Calculated properties

Crystal; Symmetry; System; Theory; Remark; Result
tantalum niobium carbide (Ta2NbC3); I4/mmm; boron dopant on a carbon site (B(C)) (next to 4 Nb and 2 Ta), 1 out of 15; DFT (PBEsol); -; N(E) within ~0.4 eV of E_F 0.307 states/eV per atom
pyrite-type PdSe2; -; neutral palladium vacancy defect (Vac(Pd)), 24-atom simulation cell; DFT (r2SCAN); -; N(E) within ~0.4 eV of E_F 0.554 states/eV per atom
ZrW2; Fd-3m; neutral Zr-on-W antisite, 24-atom cell; DFT (PBEsol); -; N(E) within ~0.4 eV of E_F 0.577 states/eV per atom
molybdenum sulfide (MoS3); Imma; neutral molybdenum-on-sulfur antisite defect (Mo(S)) (3-fold site), 32-atom simulation cell; DFT (PBE); -; N(E) within ~0.4 eV of E_F 0.562 states/eV per atom
Au2SiP2; Cmcm; -; DFT-LDA; -; N(E) within ~0.4 eV of E_F 0.310 states/eV per atom
copper mercury sulfide (CuHg3S4); Pmm2; gallium dopant on a mercury site (Ga(Hg)) (site 2 of 2), Ga doping level: 16.7%; DFT (PBEsol); doubtful: the average over energy may be far from the value at the Fermi level itself, and can even change the other way; N(E) within ~0.4 eV of E_F 0.244 states/eV per atom
Ge2SiC; P-4m2; -; GFN1-xTB (tight binding); -; N(E) within ~0.4 eV of E_F 0.127 states/eV per atom
ruthenium cobalt nickel germanide (RuCoNiGe6); P3m1; -; optB88-vdW; -; N(E) within ~0.4 eV of E_F 0.481 states/eV per atom
PtNi3Si4; Pmc21; -; revPBE; -; N(E) within ~0.4 eV of E_F 0.276 states/eV per atom
InGaTe2; R-3m; Mg substituting for In, 1 in 7; DFT (PBEsol); -; N(E) within ~0.4 eV of E_F 0.397 states/eV per atom
NiRuSi4; P4/mmm; -; DFT (r2SCAN); -; N(E) within ~0.4 eV of E_F 0.331 states/eV per atom
MoReS3Se; P3m1; neutral sulfur-on-selenium antisite defect (S(Se)), 24-atom simulation cell; PBE+D3(BJ); doubtful: the cells may differ in a second way, such as a distortion that only some of them made, so their differences needn't come from the stated change; N(E) within ~0.4 eV of E_F 0.248 states/eV per atom
Ni4As3Se5; R3; Mg substituting for Ni (next to 3 As and 3 Se), 1 in 8; DFT (PBEsol); -; N(E) within ~0.4 eV of E_F 0.464 states/eV per atom
MnFeNi; P3m1; Cr substituting for Fe, 25% Cr; DFT-LDA; -; N(E) within ~0.4 eV of E_F 1.306 states/eV per atom
Ti-Nb-W-Al compound TiNbW2Al12; Fmmm; -; DFT (PBEsol); -; N(E) within ~0.4 eV of E_F 0.322 states/eV per atom
LuAu3Al7; R-3c; -; DFT (r2SCAN); -; N(E) within ~0.4 eV of E_F 0.175 states/eV per atom
Hf5C2N3; C2/m; oxygen dopant on a nitrogen site (O(N)) (site 1 of 2), 1 out of 9; DFT (r2SCAN); -; N(E) within ~0.4 eV of E_F 0.222 states/eV per atom
niobium tungsten molybdenum selenide (NbW2MoSe8); P3m1; iodine dopant on a selenium site (I(Se)) (site 4 of 8), 1 out of 24; PBE+D3(BJ); -; N(E) within ~0.4 eV of E_F 0.278 states/eV per atom
GaAlNP; Pmm2; -; PBE+D3(BJ); -; N(E) within ~0.4 eV of E_F 0.052 states/eV per atom
Fe2Co6PdPtNi6; I4mm; -; AM05; -; "N(E) within ~0.4 eV of E_F 1.137 states/eV per atom; degree of spin polarisation around E_F -62.02 %; largest atomic spin magnetic moment 2.760 Bohr magnetons"
titanium niobium aluminum carbide (Ti3Nb3Al2C4); P-3m1; scandium dopant on a niobium site (Sc(Nb)) (3-fold site), Sc doping level: 16.7%; rSCAN; -; N(E) within ~0.4 eV of E_F 0.296 states/eV per atom
Hf4TaC5; I4/m; Cl substituting for C (next to 4 Hf and 2 Ta), 20% Cl; DFT (r2SCAN); -; N(E) within ~0.4 eV of E_F 0.365 states/eV per atom
LiAg2Al; Fm-3m; -; DFT (r2SCAN); doubtful; N(E) within ~0.4 eV of E_F 0.279 states/eV per atom
SrPdPt4; P-6m2; -; r2SCAN+rVV10; -; N(E) within ~0.4 eV of E_F 0.623 states/eV per atom